Computed values

PBEsol+U run on matlockite-type CeOCl finished: total magnetic moment per atom = 0.33 μB/atom
DFT (r2SCAN) run on NiPtCoSi₃(112̄0) surface (R3m), 7.4 Å thick film (remark: doubtful: the cells may differ in a second way, such as a distortion that only some of them made, so their differences needn't come from the stated change) finished: work function Φ = 4.89 eV